InGa2AlO6 in R3, -0.5% biaxial strain in the (0001) plane / PW91 / mean electron effective mass 0.23 electron masses
tetragonal Cs2Sn2BrCl5 in I4/mmm, tetragonal / PBEsol / mean electron effective mass 0.10 electron masses
trigonal SnTiS4 in P3m1, trigonal, in the unit cell of SnGeS4 / r2SCAN / mean electron effective mass 0.89 electron masses
trigonal CaZnSeTe in P3m1, trigonal / LDA+SOC / mean electron effective mass 0.11 electron masses